crystal; space group; system; method; remark; result
Y₄SnTe₄; No. 12; -; DFT (PBEsol); -; electronic DOS in a window of about ±0.2 eV centered on the Fermi energy 0.166 states/eV per atom
CrPt₂; No. 63; -; SevenNet-0 (machine-learned potential); -; atomic volume 15 Å³/atom
Co₆Ag; No. 12; -; EAM (force field); -; "Voigt–Reuss–Hill shear modulus 44.38 GPa; Young's modulus E in the Hill approximation 121.9 GPa; Hill-averaged Poisson ratio 0.374; longitudinal sound velocity vl (polycrystalline) 4.942 km s⁻¹; S-wave velocity of the polycrystalline material 2.219 km s⁻¹; Debye temperature from elastic wave velocities 324.2 K"
Gd₂Cu₂S₅; No. 84; -; PET-OMat-S (machine-learned potential); -; K0 69 GPa
In4AlN3P2; Cm; -; hybrid DFT (HSE06); -; electronic DOS in a window of about ±0.2 eV centered on the Fermi energy 0.020 states/eV per atom
scheelite NdNbO₄; -; -; DFT (r2SCAN); -; largest atomic spin magnetic moment 2.664 μ_B
Ba₅In; No. 123; -1% axial strain in the [100] direction; PET-OMat-S (machine-learned potential); -; "ΔE vs. the undeformed cell 0.337 meV atom⁻¹; applied uniaxial stress (σ > 0 for tension) -0.196 GPa"
Au₅In₂; No. 66; -; hybrid DFT (HSE06); -; calculated E_gap 0.0 eV
Ge₃AsO₄F₃; No. 146; pressurized to 2 GPa; hybrid DFT (HSE06); -; calculated minimum direct energy gap 5.050 eV
Hf₃CN₂; No. 12; -; DFT-LDA; doubtful: it includes the strain energy of another functional's geometry; energy per atom referenced to the C2/m-ordered phase with 50% unlike pairs 9.997 meV atom⁻¹
CsYS₂; No. 166; -; DFT (PBEsol); -; effective mass of electrons 0.46 m_e
O; No. 63; -; PET-OMAD-S+D3(BJ) (machine-learned potential); doubtful: it relaxed to a cell whose proportions differ from the given one's by over 8%; atomic volume 13 Å³/atom